Simulation summary

With B3LYP, we obtain for C6H8O2 in C2/c (at 4 GPa) a calculated bandgap of 3.58 eV.
With GGA-PBEsol, we obtain for CoCu3Al2 in P4mm a DOS near EF (about ±0.2 eV) of 0.413 states/eV per atom.
Calculations on Sr2Pd4As3 in I-4m2 with LDA+SOC yield a DOS near EF (about ±0.2 eV) of 0.477 states/eV per atom.
Calculations on dicalcium ruthenate (Ca2RuO4) in Cmce (at 8 GPa) with r2SCAN meta-GGA yield a R at 589 nm of 13.32 %, an optical constant n at 589 nm of 2.150, an Im(ñ) at 589 nm of 0.020 and an optical constant n at 193 nm of 2.277.
With MACE-MPA-0 (machine-learned potential), we obtain for LiLuPtGe (lithium lutetium platinum germanide) in F-43m a volume per atom of 16.8 Å³/atom.
With r2SCAN meta-GGA, we obtain for TiHf2NbO8 in C222 a maximum site-projected spin moment of 0.664 μB.
With PBEsol+SOC, we obtain for Fe2PbSi (iron lead silicide) in P4/mmm a DOS near EF (about ±0.2 eV) of 0.789 states/eV per atom, a maximum site-projected spin moment of 1.743 μB and a maximum absolute local orbital moment of 0.070 μB.
Calculations on Co4Ni3Ga intermetallic in I4/mmm with MACE-MPA-0 (machine-learned potential) yield a volume per atom of 11.3 Å³/atom.
With HSE12, we obtain for V5Se2 (vanadium selenide) in I4/mmm (on the lattice of Nb5Se2) a DOS near EF (about ±0.2 eV) of 0.677 states/eV per atom.
Calculations on ZrSnPtSe6 (zirconium tin platinum selenide) in R3 (at 1 GPa) with HSE06+D3(BJ) yield a calculated minimum direct band gap of 1.628 eV.
Calculations on Hf1 N8 Si5 in I-4 (+1% biaxial strain in the (001) plane) with GFN1-xTB (tight binding) yield a calculated bandgap of 2.04 eV.
Calculations on V6MnCo intermetallic in Cmmm (at 2.5 GPa) with r2SCAN+rVV10 yield a calculated bandgap of 0.00 eV.
With SevenNet-l3i5+D3(BJ) (machine-learned potential), we obtain for C4H12F2CuN20 in P4nc a volume per atom of 9.1 Å³/atom.
With r2SCAN meta-GGA, we obtain for Pd7Al in I4/mmm (+1.6% biaxial strain in the (001) plane) an a-axis length of 3.950 Å, a lattice parameter c of 15.22 Å, a crystallographic density Dx of 10.80 g cm⁻³, a ⟨dNN⟩ of 2.715 Å, a shortest bond length from Pd to its first coordination sphere of 2.695 Å and a longest Pd–X distance (X = first-shell neighbor) of 2.803 Å.
With r2SCAN meta-GGA, we obtain for Hg3 Mn3 S4 Te2 in P3m1 (on the lattice of Zn3Hg3S4Te2) a ⟨dNN⟩ of 2.510 Å and an average nearest-neighbor distance at the 4-coordinate Mn site of 2.493 Å.
Calculations on Fe3Co4Ni5 intermetallic in P4/mmm with GGA-PBEsol yield a ΔEf of -0.04 eV/atom.